Calculated properties

1. adsorbed Ni atom on Al-terminated NiAl(111) (CsCl type), ideal bulk truncation, energetically most favorable termination: RPBE (remark: not checked against measurements; this ideal face wouldn't be stable in equilibrium) effective formation energy E_f,eff at T = 300 °C, referenced to the stoichiometric bulk -0.24 eV
2. amorphous InGaZnO4, O atom (bonded to 1 In and 3 Ga; 3.44 Å from the defect) at interstitial H (charge -1; as a hydroxyl; nearest metals Ga at 2.3 Å, Ga at 2.4 Å, Ga at 2.7 Å, Zn at 2.7 Å and Zn at 2.7 Å): LAK on r2SCAN geometries (remark: such values missed their lab check; a learned potential made the glass; the structure isn't a minimum in HSE06; it may ionize in a larger cell; metals trap two of the electrons, and in HSE06 such forms are almost never as stable as charge +1; includes a lasting rearrangement of the glass) ¹⁷O quadrupolar coupling constant C_Q -3.72 MHz
3. zinc-blende ZnSe, Au on the Zn site (Au(Zn)), chemical potentials referenced to the elemental phases: r2SCAN with HSE06 band edges (remark: not checked against measurements) midgap formation energy 2.41 eV, lowest-formation-energy charge state at midgap -1 e
4. hydroxylated α-Al2O3(0001) (15.3 bridging OH/nm²), C atom (in C4H10Al; bonded to 3 H and C; one of 2 alike) of the adsorbed product of the step O-H* + AlEt3 → O-AlEt2* + C2H6, surface coverage 0.73 nm⁻²: HSE06 ΔSCF on r2SCAN+rVV10 geometries (remark: not checked against measurements; the product may have lower forms) C 1s CLS (zero at C attached to 3 H and C in gas-phase AlEt3) -1.57 eV